First-principles data

Formula & Space group & Functional & Remark & Excess enthalpy over a mechanical mixture of R32 Au$_{5}$Sn and R32 Ag$_{5}$Sn [meV per atom] \\
\hline
Ag2Au3Sn & P1 & WC & doubtful: it includes the strain energy of another functional's geometry & -36.81 \\